First-principles data

crystal; case; method; remark; Zr 3d5/2 chemical shift referenced to the substrate's own Zr 3d5/2 line [eV]
monoclinic ZrO₂(1̄11) hydroxylated to 4.5 bridged OH groups/nm²; "surface Zr atom (bonded to 6 O, and to N of the adsorbate; 1.5 Å below the adsorbate-free surface's top heavy atom) beside intact adsorbed SiH2(NEt2)2, at a coverage of 0.75/nm²"; PBEsol ΔSCF on r²SCAN+rVV10 geometries; "its lab check passed, but had no case like this; a bond of the surface opens; less sure for a transition metal in a compound"; -0.18